Calculated properties

[DLPNO-CCSD(T)/CBS//B3LYP-D4 plus ωB97M-V/SMD solvation] solution-phase Ge–H scission by HF (germanium model cluster GeH(GeH3)2–H, water as solvent), direct reaction in 1 M etchant without forming an adduct, 3 extra explicit solvent waters (remark: this method missed its lab check; the change with temperature is unreliable; ωB97M-V's barriers for Ge and SiGe are far above those from measured etch rates): log₁₀(k_TST/s⁻¹) per bond (80 °C, [etchant] = 1 M) = -13.4
[DFT-r2SCAN] amorphous In-Ga-Zn oxide (In:Ga:Zn = 2:1:2), O atom (bonded to 2 In and 2 Zn; 3.98 Å from the defect) at an O vacancy (charge +2; the missing O was bonded to 2 Ga and 1 Zn; nearest metals Zn at 2.1 Å, Ga at 2.3 Å, Ga at 2.8 Å, Zn at 3.1 Å and In at 3.1 Å) (remark: not checked against measurements; a learned potential made the glass; without the cell's charged background, about 0.2 eV higher per unit of positive charge; with the core hole its sign may differ): initial-state O 1s core-level binding energy shift relative to the O average in the defect-free film = -0.17 eV, defect-induced initial-state shift in the O 1s binding energy of the same atom = 0.20 eV